## amorphous In-Ga-Zn oxide (In:Ga:Zn = 3:2:1), H atom (neighbours Ga at 1.69 Å (which has 4 O), In at 1.91 Å (5 O); nearest O at 2.51 and 2.60 Å) at an O vacancy with one H 6.8 Å away (charge +1; as H on metal; the missing O was bonded to 2 In, 1 Ga and 1 Zn; the metals nearest to the vacant site are Zn at 1.9 Å, In at 1.9 Å, Ga at 2.3 Å, In at 2.5 Å and In at 3.4 Å)
HSE06 on r2SCAN geometries results
remark: such values missed their lab check, which had only other elements; a learned potential made the glass; includes a lasting rearrangement of the glass
²H C_Q: 0.071 MHz
η (EFG): 0.15